Calculated properties

At the RPBE level, CuMgSe2 in R3m (-2% uniaxial strain along [0001]) shows a DOS within ~0.2 eV of EF of 0.739 states/eV per atom, an average Fermi velocity of 2.993 10⁵ m/s, a strain energy per atom of 1.260 meV atom⁻¹ and a uniaxial normal stress (compression negative) of -0.910 GPa.

According to rev-vdW-DF2, distrontium nitride in R-3m, No. 166 (cell parameters taken from Ba2N) has a DOS within ~0.2 eV of EF of 0.326 states/eV per atom and an average Fermi velocity of 4.908 10⁵ m/s.